Simulation summary

r2SCAN predicts that Pt substituting for Ag (10-fold site) in SrAgO2 (space group C2/m) (1 in 6) has a cell parameter a of 7.249 Å, a cell parameter along the b axis of 9.506 Å, a lattice constant c of 3.592 Å, a doped-site bond distance d_avg, averaged over the 2 nearest neighbours of 1.964 Å and a change in average atomic volume of 0.406 %.
r2SCAN+rVV10 gives a Cu atom occupying a Sn lattice site (Cu_Sn) (6-fold site) in Sn3O4 (space group P21/c) (1 out of 12) a cell parameter a of 7.874 Å, a cell parameter along the b axis of 4.742 Å, a lattice constant c of 5.778 Å, a doped-site bond distance d_avg, averaged over the 6 nearest neighbours of 2.013 Å and a change in average atomic volume of -4.849 %.
r2SCAN gives Au substituting for Ni in Pt7Ni2 (space group P-31m) (1 in 6) a cell parameter a of 4.775 Å, a lattice constant c of 6.730 Å, a doped-site bond distance d_avg, averaged over the 12 nearest neighbours of 2.767 Å and a change in average atomic volume of 1.427 %.
r2SCAN predicts that a Cd atom occupying an Al lattice site (Cd_Al) in Ti3AlB4 (space group Pmmm) (1 out of 4) has a cell parameter a of 3.035 Å, a cell parameter along the b axis of 3.284 Å, a lattice constant c of 8.358 Å, a doped-site bond distance d_avg, averaged over the 2 nearest neighbours of 2.458 Å and a change in average atomic volume of 1.513 %.
r2SCAN gives TiW (space group Cmme) a cell parameter a of 3.154 Å, a cell parameter along the b axis of 4.575 Å, a lattice constant c of 9.109 Å, a ρ_calc of 11.71 g/cc, a mean NN distance of 2.711 Å and a shortest interatomic distance of 2.699 Å.
r2SCAN+D3(BJ) predicts that a Cl atom occupying a S lattice site (Cl_S) (next to 3 Hf) in HfPt2S2Se4 (space group P3m1) (1 out of 8) has a cell parameter a of 3.668 Å, a lattice constant c of 16.89 Å, a doped-site bond distance d_avg, averaged over the 3 nearest neighbours of 2.660 Å and a change in average atomic volume of 0.054 %.
PBEsol predicts that Ru substituting for Co (next to 10 Co and 2 Pd) in Co8Pd (space group I4/mmm) (1 in 24) has a cell parameter a of 7.500 Å, a lattice constant c of 3.548 Å, a doped-site bond distance d_avg, averaged over the 12 nearest neighbours of 2.535 Å and a change in average atomic volume of 1.310 %.
r2SCAN gives an In atom occupying a Cd lattice site (In_Cd) (site 2 of 2) in ordered Cd0.75Zn0.25Se (space group Amm2) (1 out of 12) a cell parameter a of 4.253 Å, a cell parameter along the b axis of 8.549 Å, a lattice constant c of 12.12 Å, a doped-site bond distance d_avg, averaged over the 4 nearest neighbours of 2.687 Å and a change in average atomic volume of 1.130 %.
r2SCAN gives a P atom occupying an As lattice site (P_As) (next to 3 Mo and 1 Nb) in MoNbAs3 (space group C2/m) (1 out of 18) a cell parameter a of 13.99 Å, a cell parameter along the b axis of 3.301 Å, a lattice constant c of 10.04 Å, a doped-site bond distance d_avg, averaged over the 4 nearest neighbours of 2.452 Å and a change in average atomic volume of -0.285 %.
r2SCAN gives LaPtPdIn (space group P-6m2) a cell parameter a of 4.644 Å and a lattice constant c of 9.461 Å.
HSE06 gives a N atom occupying an O lattice site (N_O) (next to 1 Cd and 3 Zn) in ordered Cd0.2Zn0.8O (space group I-4) (1 out of 15) a cell parameter a of 7.376 Å, a lattice constant c of 4.683 Å, a doped-site bond distance d_avg, averaged over the 4 nearest neighbours of 2.056 Å and a change in average atomic volume of 0.403 %.
r2SCAN predicts that ordered FrCl0.25Br0.75 (space group Pm-3m) has a cell parameter a of 7.404 Å.
HSE06 gives a Sn atom occupying a Ge lattice site (Sn_Ge) (site 2 of 3) in Ge3Zr2TiO9 (space group P3) (1 out of 9) a cell parameter a of 5.697 Å, a lattice constant c of 7.264 Å, a doped-site bond distance d_avg, averaged over the 3 nearest neighbours of 2.250 Å and a change in average atomic volume of 0.379 %.
r2SCAN predicts that Cu5Ge (space group R32) has a cell parameter a of 4.462 Å and a lattice constant c of 12.57 Å.
PBEsol gives a Mn atom occupying a Mg lattice site (Mn_Mg) in Mg2FeO4 (space group I41/amd) (1 out of 8) a cell parameter a of 5.878 Å, a lattice constant c of 8.310 Å, a doped-site bond distance d_avg, averaged over the 6 nearest neighbours of 1.916 Å and a change in average atomic volume of 0.052 %.
r2SCAN gives a Mg atom occupying a Nb lattice site (Mg_Nb) in A15 Nb3Rh (1 out of 24) a cell parameter a of 5.145 Å, a doped-site bond distance d_avg, averaged over the 14 nearest neighbours of 2.991 Å and a change in average atomic volume of -0.203 %.
r2SCAN gives a Pb atom occupying an In lattice site (Pb_In) in In2GaP2Sb (space group I-4m2) (1 out of 10) a cell parameter a of 4.227 Å, a lattice constant c of 18.14 Å, a doped-site bond distance d_avg, averaged over the 4 nearest neighbours of 2.806 Å and a change in average atomic volume of 1.541 %.
HSE06 gives a Se atom occupying an I lattice site (Se_I) in a sheet of SrHI (1 out of 8) a cell parameter a of 4.253 Å, an out-of-plane distance between the outermost atoms of 5.849 Å, a doped-site bond distance d_avg, averaged over the 8 nearest neighbours of 3.159 Å and a ΔA_atom/A_atom of -0.312 %.
r2SCAN gives a Sn atom occupying an As lattice site (Sn_As) (site 2 of 2) in In3N2As (space group P3m1) (1 out of 6) a cell parameter a of 3.738 Å, a lattice constant c of 19.29 Å, a doped-site bond distance d_avg, averaged over the 4 nearest neighbours of 2.729 Å and a change in average atomic volume of 1.035 %.
r2SCAN gives RuCoGaGe (space group F-43m) a cell parameter a of 5.877 Å, a ρ_calc of 9.892 g/cc, a mean NN distance of 2.545 Å and a shortest interatomic distance of 2.545 Å.
r2SCAN predicts that alpha-V2O5 (space group Pmmn) has a cell parameter a of 3.540 Å and a cell parameter along the b axis of 11.53 Å. Experimentally, it has a = 11.52 Å (oP14, on the paper's own axes).
r2SCAN gives Cd substituting for In in wurtzite InAs (space group P63mc) (1 in 18) a cell parameter a of 4.306 Å, a lattice constant c of 7.080 Å, a doped-site bond distance d_avg, averaged over the 4 nearest neighbours of 2.636 Å and a change in average atomic volume of -0.179 %.
r2SCAN gives TaFePt2 (space group I4/mmm) a cell parameter a of 3.878 Å and a lattice constant c of 7.913 Å.
r2SCAN predicts that Al3BAs4 (space group Cm) has a cell parameter a of 12.82 Å, a cell parameter along the b axis of 3.843 Å, a lattice constant c of 6.738 Å, a ρ_calc of 3.970 g/cc, a mean NN distance of 2.276 Å and a conventional-cell β of 99.49 degrees.